compound & symmetry & method & modulus of rigidity (G) [GPa] & Young's modulus E [GPa] \\
\hline
Mg4ZnS5 & #160 & r2SCAN & 23 & 61 \\
TiNbTc2 & Fm-3m & r2SCAN & 100 & 262 \\